Computed values

1. Co<sub>2</sub>MnTe<sub>6</sub> in C2/m: r²SCAN+rVV10 exfoliation energy 26.7 meV Å⁻², per-atom exfoliation energy 107 meV per atom, exfoliation energy relative to a lower-energy bulk stacking 28.8 meV Å⁻², density of states D(E<sub>F</sub>) of the free-standing layer 0.30 per eV per atom, work function of the layer 5.10 eV
2. Sr2PtAl in R3m: r²SCAN+rVV10 exfoliation energy 43.4 meV Å⁻², per-atom exfoliation energy 176 meV per atom, density of states D(E<sub>F</sub>) of the free-standing layer 1.07 per eV per atom, work function of the layer 2.73 eV, monolayer thickness t (top to bottom atomic plane) 4.01 Å